Simulation summary

(110) InAgPdRh surface (space group F-43m, No. 216), t_film = 6.7 Å by r2SCAN => E_vac − E_F 4.7 eV
potassium hexabromoosmate (K2OsBr6) (space group C2/m, No. 12), (001) face, t_film = 11.9 Å by PBEsol => E_vac − E_F 5.2 eV
ScZr2Zn6 (space group P6/mmm), (10-10) surface, 6.4 Å film by r2SCAN => E_vac − E_F 4.3 eV
(110) La5As4S surface (space group I4/mmm, No. 139), t_film = 9.1 Å by HSE06 (remark: doubtful) => E_vac − E_F 3.0 eV
(010) NiIrY2 surface (space group Amm2, No. 38), t_film = 3.9 Å by HSE12s => E_vac − E_F 2.9 eV
AgNbZr2, (110) surface slab, thickness of about 7 Å, with substitution of the outermost Ag by Cd by r2SCAN => E_vac − E_F 4.3 eV
(101) Ir2Mo surface (space group I4_1/amd, No. 141), t_film = 7.6 Å by SCAN+rVV10 => E_vac − E_F 5.0 eV
(100) BiYLa surface (space group P4/nmm, No. 129), t_film = 6.9 Å by LDA => E_vac − E_F 3.3 eV
(010) Ga2Ta4N surface (space group Pbam, No. 55), t_film = 14.7 Å by HSEsol+SOC => E_vac − E_F 4.5 eV
(110) GaAgSc2 surface (space group P4/mmm, No. 123), t_film = 9.3 Å by SOGGA => E_vac − E_F 3.7 eV
V3Au2 (space group I4/mmm), (110) surface, 8.6 Å film by TM => E_vac − E_F 4.7 eV
(10-10) CuAu2 surface (space group P-62m, No. 189), t_film = 6.5 Å by r2SCAN+D3(BJ) => E_vac − E_F 5.0 eV
Zr2PdAl, (110) film, about 11 Å thick, with In for the outermost Al by HISS => E_vac − E_F 4.0 eV
(100) Al3IrLa surface (space group I4mm, No. 107), t_film = 8.6 Å by MGGAC => E_vac − E_F 3.9 eV
Bi2SnBa, (001) surface slab, thickness ≈ 9 Å, indices referred to the ordered cell by PBEsol+D3(BJ) => E_vac − E_F 3.9 eV
(10-10) CoZrC surface (space group P-62m, No. 189), t_film = 10.3 Å by r2SCAN+rVV10 => E_vac − E_F 3.5 eV
MgMo2Si2 (space group P4/mbm), (100) surface, 13.2 Å film by r2SCAN => E_vac − E_F 4.3 eV
(10-10) GaCu2PdSc4 surface (space group R-3m, No. 166), t_film = 4.0 Å by HISS => E_vac − E_F 3.3 eV
dihafnium nitride (Hf2N) (space group P-3m1, No. 164), (10-10) face, t_film = 13.9 Å by r2SCAN => E_vac − E_F 3.7 eV
Zn2PdMg4, (0001) surface slab, approximately 7 Å thick, indexed in the ordered unit cell, with Cd on the outermost Mg sites by HSE06 => E_vac − E_F 4.0 eV
(110) ZnAg2Sc surface (space group P4mm, No. 99), t_film = 11.7 Å by LDA => E_vac − E_F 4.3 eV
(110) WTa5 surface (space group P4/mmm, No. 123), t_film = 4.6 Å by HISS => E_vac − E_F 4.8 eV
LaScNi2Si2 (space group P-3m1), (11-20) surface, 6.2 Å film by EV93 => E_vac − E_F 3.3 eV
(111) L12 Ir3Ti surface (space group Pm-3m, No. 221), t_film = 6.6 Å by r2SCAN => E_vac − E_F 5.1 eV
Ag2TeI6, substitutional Sb impurity at the Te site (Sb(Te)) in a sheet, 1 out of 4 by r2SCAN => E_vac − E_F 6.1 eV
ZnCo2Si, (110) surface slab, approximately 11 Å thick, indexed in the ordered unit cell, with Ir on the outermost Co sites by rev-vdW-DF2 => E_vac − E_F 5.2 eV
YBa2S3, (10-10) surface slab, approximately 14 Å thick, indexed in the ordered unit cell, with Pb on the outermost Ba sites by r2SCAN => E_vac − E_F 3.7 eV
chromium monoboride (CrB), (100) surface slab, slab thickness of about 9 Å by PBEsol => E_vac − E_F 4.7 eV
(110) Al2YLa surface (space group P4/mmm, No. 123), t_film = 5.2 Å by LDA => E_vac − E_F 3.1 eV
(010) CuGe2As3 surface (space group Imm2, No. 44), t_film = 17.7 Å by HSE06 (remark: doubtful) => E_vac − E_F 4.7 eV
LaRhSn3 (space group I4mm), (100) surface, 4.7 Å film by r2SCAN => E_vac − E_F 4.3 eV
TiNbVIr (space group F-43m), (110) surface, 13.1 Å film by r2SCAN+SOC => E_vac − E_F 4.4 eV